First-principles data

Task: estimate the r2SCAN+rVV10 result for the reaction C2H5* + H* → C2H6(g) (recombinative desorption) at two neighbouring top atoms (In-C2H5 and In-H) on otherwise H-covered InN(0001) (H on three top atoms in four, 1.30 nm² cell).
Answer: Bader net atomic charge on the reacting H atom, transition state -0.05 e and Bader net atomic charge on the reacting C atom, transition state -0.32 e

Task: estimate the r²SCAN result for an O atom (bonded to 1 Ga and 3 Zn; 2.93 Å from the defect) at an O vacancy holding two H (charge 0; as two H on metals; the missing O was bonded to 1 Ga and 3 Zn; nearest metals Ga at 1.6 Å, Zn at 2.1 Å, Zn at 2.2 Å, Zn at 2.7 Å and Zn at 3.4 Å) in In-Ga-Zn oxide (amorphous, 1:3:6 metal atomic ratio) (remark: such values missed their lab check; a learned potential made the glass).
Answer: ¹⁷O C_Q -2.68 MHz and quadrupolar asymmetry parameter η$_Q$ 0.73

Task: estimate the PBEsol + Landauer transport result for Sc impurity at the bcc Mo Σ5 (310)[001] symmetric tilt GB (substituting for Mo, 3.19 solute atoms per nm²) (remark: the same calculation in r2SCAN missed its lab check on pure metals' clean boundaries; may not be converged).
Answer: excess specific resistance relative to the clean boundary 0.314 fΩ m², resistance-area product 0.951 fΩ m², mean electron reflectance 54.7 % and area-normalised Landauer conductance, G/A 0.5745 ×10¹⁵ S/m²

Q: What does ωB97X-D3(BJ) give for the gas-phase protolysis TaHI4 + H2 → TaH2I3 + HI?
A: The interatomic distance R(Ta-H) of the newly created bond in the first product is 1.74 angstrom, the Mayer bond order between the newly bonded Ta and H atoms in the first product is 0.97, the first product's Hirshfeld charge on tantalum is 0.38 e, the r(H–I) for the bond formed in the second product is 1.61 angstrom and the MBO of the newly formed H–I bond in product 2 is 0.99.

Q: What does r²SCAN give for a W$_{i}$ center in monoclinic HfO$_2$ (net spin 1 μB at charge -3 and 0 μB at charge -4) (remark: one charge is never the lowest (negative U); one charge would lose its carrier to a band; the carrier changes its orbital on the way; such barriers missed their lab check, and real ones can be far lower)?
A: The ΔE$_b$ for electron capture, q = -3 (classical, from potential energy curves along the configuration coordinate) is 0.31 eV and the Marcus barrier for electron capture in charge state -3 is 0.25 eV.

Q: What does r2SCAN+rVV10 give for the band of the S-H stretch of hydrogen-bonded SH2 bonded to Zn (the higher in wavenumber of 2 such; one mode per cell) at the reacting site before the step S-H* + HfCl4 → S-HfCl3* + HCl on cubic (zinc-blende) ZnS(110) with H$_2$S adsorbed two-thirds molecularly and one-third dissociatively as SH and H, at one molecule per surface Zn site (1.2 nm² cell)?
A: The mean bond length ⟨r⟩ of the stretching bonds is 1.374 angstrom, the Cartesian force constant of the bonded pair projected onto the bond axis is 18.7 eV/Å² and the H···S hydrogen-bond length is 2.26 angstrom.

Task: estimate the PBEsol result for wurtzite Zn0.67Mg0.33O with Ce on 4.17% of the cation sites and compensating vacancies on 4.17% of the cation sites (stress-free, one quasi-random Zn28Mg16Ce2O48 cell, lowest unconstrained path found for polarization reversal in 48 formula units) (remark: not checked against measurements).
Answer: polarization switching barrier 30.7 meV per formula unit

Task: estimate the RPBE result for O diffusion along the Σ13 (510)[001] symmetric tilt grain boundary in bcc W (remark: the same calculation in r2SCAN missed its lab check).
Answer: ΔE for moving the solute from its most stable bulk W site to the segregation site (negative = downhill) -3.15 eV

Task: estimate the HSE06 on r2SCAN geometries result for an O atom (bonded to 3 In and 1 Zn; 3.55 Å from the defect) at an O vacancy (charge 0; the missing O was bonded to 3 In and 1 Zn; nearest metals In at 1.7 Å, Zn at 1.8 Å, In at 2.1 Å, In at 2.6 Å and Zn at 3.5 Å) in In-Ga-Zn oxide (amorphous, 2:1:2 metal atomic ratio) (remark: such values missed their lab check; a learned potential made the glass).
Answer: ¹⁷O C_Q -2.06 MHz

Q: What does rev-vdW-DF2 give for SiH3CH3 adsorbed on Ni-terminated δ-Ni2Si(100) (axes b < a < c) precovered with 22.9 Ni per nm² (1.05 nm² cell) (remark: an adsorbed state may be short-lived; it may split as it lands)?
A: The net Bader charge of the adsorbate is 0.11 e, the adsorbate-induced work function change is 0.02 eV and the largest harmonic frequency of the adsorbed species is 3020 cm⁻¹.

Task: estimate the r2SCAN on r2SCAN+rVV10 geometries result for one H2O molecule in glassy Na$_2$Si$_2$O$_5$ (at one cell's bottleneck, in a ring of 1 Na, 6 Si and 7 O atoms, centred 1.18 Å from the nearest atom of the undisturbed glass, closest contact H to O 1.43 Å) (remark: not checked against measurements; a learned potential made the glass; bonds of the glass change; for the intact gas, which may also react with the glass; one of the path's saddles is unconfirmed, so the barrier may be too low; a lower path may be missing).
Answer: activation energy for permeation, from the gas phase to the top of the easiest path through the glass 0.34 eV and migration energy E$_m$ (deepest site to the peak of the lowest-barrier path across the glass) 1.54 eV

Task: estimate the r²SCAN result for cleavage through a sheet of Ta on Ti sites in the (100) plane of TiN (Fm-3m) (2.79 Ta per nm² or 1 per 4 primitive cells of the plane, neutral cell, cut between atomic planes 2.12 Å apart, with Ti and N outermost on both sides) (remark: not checked against measurements).
Answer: change in work of separation per Ta solute atom vs. the undoped crystal, without surface relaxation -0.08 eV, σ$_{max}$ of the rigid traction–separation curve 32.3 GPa and peak traction change Δσ$_{max}$/σ$_{max}$,0 relative to the pure crystal 0.9 %

Q: What does r²SCAN give for Fe on Ga's site next to interstitial N in wurtzite GaN (P63mc) (charge 0, Cs symmetry, local vibrational mode: the 3rd highest of 4, in a phonon gap)?
A: The mode kinetic energy fraction on N at 1.32 Å from the defect's N is 0.44, the fractional contribution of the defect's nitrogen atom to the kinetic energy of the mode is 0.26, the kinetic energy fraction of the mode localized on a Fe neighbor at 1.76 Å from the defect N is 0.09, the kinetic energy fraction of the mode localized on a Ga neighbor at 1.86 Å from the defect N is 0.02 and the angle of the mode eigenvector to the crystallographic c axis at the defect's nitrogen atom is 54 degrees.

Task: estimate the r2SCAN+rVV10 result for the reaction Sn(OCH3)* + F* + Si(CH3)3(OCH3)(g) → Sn(OCH3)2* + SiF(CH3)3(g) at a top Sn atom (originally bonded to 6 F) on (001)-oriented SnF$_4$ surface (1.65 nm² cell) (remark: not checked against measurements).
Answer: ligand-uptake reaction energy -0.37 eV

Task: estimate the rev-vdW-DF2 result for the reaction Co(acac)2* → Co(acac)* + acac* on Si-terminated CoSi2(111) precovered with 6.1 Co per nm² (1.49 nm² cell, acac: acetylacetonate) (remark: the barrier may be too high, as the path starts above the reactants' lowest state).
Answer: TS Co···O distance (bond cleavage) 2.12 angstrom, rigid-slab imaginary frequency at the first-order saddle point, given as a positive number 48 cm⁻¹, Bader charge on the adsorbate in the transition state (net) -0.63 e and ΔZPE‡ (forward) -0.09 eV

Q: What does harmonic transition-state theory on optB88-vdW//rev-vdW-DF2 give for the reaction Rh(CH2CHCH2)3* → Rh(CH2CHCH2)2* + CH2CHCH2* on Rh(211) precovered with 7.9 NH per nm² (1.78 nm² cell) (remark: the same calculation in rev-vdW-DF2 missed its lab check on clean surfaces' barriers; may be too fast, as any rise to the separated fragments isn't counted)?
A: The log10 of the reactive sticking coefficient at 300 °C, neglecting site blocking by the layer is 0.0.

Q: What does r²SCAN give for an O vacancy close to the o-Hf$_{0.5}$Zr$_{0.5}$O$_2$(100)/a-SiO$_2$ heterointerface (0.3 Å into the orthorhombic Hf0.5Zr0.5O2 from interface 2, total charge 0, reaction: the O vacancy + H2 → 2 H on its cations) (remark: one path at one site in one model; may include a change elsewhere in the stack; not checked against measurements)?
A: The forward barrier height is 0.91 eV, the E$_{TS}$ − E$_{FS}$ is 1.39 eV and the total-energy change from initial to final state is -0.48 eV.

Q: What does r2SCAN on r2SCAN+rVV10 geometries give for an O atom (in C5H7O2; bonded to 2 C) of reacted acetylacetone (enol) (split into C5H7O2 (on C) and H (on C)) on bare diamond(100), with symmetric dimers (2×1) (coverage 0.99 per nm²) (remark: other products may be lower)?
A: The initial-state Bader charge of O (no core hole) is -1.05 e, the QTAIM charge of O in the presence of the core hole, including the hole's charge is -0.63 e and the gain in QTAIM electron population of the adsorbate due to the core hole (exaggerates the charge transfer) is 0.38.

Task: estimate the harmonic transition-state theory on r2SCAN+rVV10//rev-vdW-DF2 result for the reaction HI* → H* + I* on Ir(111) precovered with 1.9 (Cp) per nm² (1.61 nm² cell) (remark: the same calculation in rev-vdW-DF2 missed its lab check on clean surfaces' barriers; the layer has a lower arrangement that the search missed; counts from the reactant's rearranged layer; the top may be too high, as its layer is in a higher form than the reactant's; any barrier to entering the layer is left out; the saddle is mainly another motion than the bond's breaking).
Answer: log10 of the reactive sticking coefficient at 300 °C, neglecting site blocking by the layer 0.0

Q: What does r²SCAN give for an O atom (bonded to 3 In and 1 Zn; 2.66 Å from the defect) at an O vacancy with one H 4.0 Å away (charge -1; as H on metal; the missing O was bonded to 2 In and 2 Zn; the metals nearest to the vacant site are Ga at 1.6 Å, In at 1.6 Å, Zn at 2.1 Å, Ga at 3.2 Å and Zn at 3.4 Å) in In-Ga-Zn oxide (amorphous, 3:1:1 metal atomic ratio) (remark: not checked against measurements; a learned potential made the glass; it may ionize in a larger cell; metals trap two of the electrons, and in HSE06 such forms are almost never as stable as charge +1; without the cell's charged background, about 0.2 eV higher per unit of positive charge; with the core hole its sign may differ)?
A: The O 1s XPS binding energy shift (initial-state approximation) referenced to the mean of all O sites in the defect-free film is -0.30 eV and the initial-state O 1s core-level shift (CLS) from the same atom's binding energy in the pristine structure is -0.04 eV.

Q: What does r²SCAN give for a Pd$_{Al}$ center in wurtzite AlN (P6$_3$mc) (net spin 2 μB at charge +1 and 3 μB at charge 0) (remark: such barriers missed their lab check, and real ones can be far lower)?
A: The classical activation energy for hole capture at charge 0, from the CC diagram is 0.03 eV and the hole capture barrier from Marcus theory (initial charge state 0) is 0.01 eV.

Task: estimate the LDA result for (Ga, Gd)-codoped AlN in the rocksalt structure (8.33% and 8.33% of cation sites, respectively) (stress-free, one quasi-random Al40Ga4Gd4N48 cell) (remark: the same calculation in HSE06 missed its lab check; 4f levels left out).
Answer: calculated electronic band gap (counting any defect levels) 2.69 eV

Task: estimate the RPBE result for N at a vacancy of Au near Au on Al's site in monoclinic AlAu (P2$_1$/m) (replacing one 2e Al atom whose nearest neighbor is Au at 2.59 Å, cell with β = 92°) (remark: not checked against measurements; may depend on the cell's size; probably only metastable against splitting into two defects).
Answer: formation energy relative to that of interstitial N next to a vacancy of Al, vacancy on the 2e Al site whose nearest neighbor is Au at 2.59 Å, in a hole beside the vacant site -0.18 eV

Task: estimate the r2SCAN + T-matrix and Boltzmann transport result for a Ba$_{C}$ center in 4H-SiC (4H polytype, hexagonal (h) C site, charge +2, 2 unpaired electrons, no free-carrier scattering, 1e20 defects/cm³) (remark: this method missed its lab check on dopants that give free carriers; the defect's scattering is probably a little low; leaves out scattering by the defect's spin or reorientation).
Answer: mean phonon scattering rate at 2 THz due solely to defect-induced IFC changes 0.36 ns⁻¹, mean phonon scattering rate at 3 THz due solely to defect-induced IFC changes 2.2 ns⁻¹, mean phonon scattering rate at 4 THz due solely to defect-induced IFC changes 9.7 ns⁻¹, mean phonon scattering rate at 6 THz due solely to defect-induced IFC changes 200 ns⁻¹, mean phonon scattering rate at 8 THz due solely to defect-induced IFC changes 160 ns⁻¹ and mean phonon scattering rate at 12 THz due solely to defect-induced IFC changes 160 ns⁻¹